Crystal, Symmetry, Functional, "Volume by a learned potential, on a structure that it relaxed and DFT didn't [Å³ per atom]", "Formation energy by a learned potential, on a structure that it relaxed and DFT didn't [eV per atom]", "Energy above rivals by a learned potential, on a structure that it relaxed and DFT didn't [meV per atom]"
Nb4Ge3, P-42m, "a learned potential, on a structure that the potential relaxed and DFT didn't", 16.51, -0.459, 73